{"formula": "MgPt5P", "sg": "P4/mmm, tetragonal", "xc": "r2SCAN meta-GGA", "density of states at the Fermi level with spin-orbit coupling [per eV per atom]": 0.41, "cohesion energy calculated with SO coupling [eV/atom]": 5.01}